Simulation summary

compound, case, method, remark, "Ga 2p3/2 core ionization energy (relative to the vacuum level of the surface with no adsorbate, calibrated using one experimental peak) [eV]"
GaN(10-10) (clean surface), "surface Ga atom (bonded to 3 N, and to C of the adsorbate; 0.1 Å above the adsorbate-free surface's top heavy atom) beside intact adsorbed C2H4, adsorbate coverage of 1.01 per nm²", PBEsol ΔSCF on r2SCAN+rVV10 geometries, "its lab check passed, but had no case like this; its calibration, in a metal, may not carry over", 1121.57